Computed values

| Formula | Space group | System | Method | Result |
|---|---|---|---|---|
| Sr2HfZrO6 | I4/m | - | TPSS | mean electron effective mass 0.66 electron masses |
| AlGa2NP2 | P3m1, no. 156 | in the unit cell of In2AlNP2 | DFT (PBEsol) | mean distance to the nearest neighbour 2.255 Å; mean distance from the Ga site to its first shell of neighbours 2.286 Å |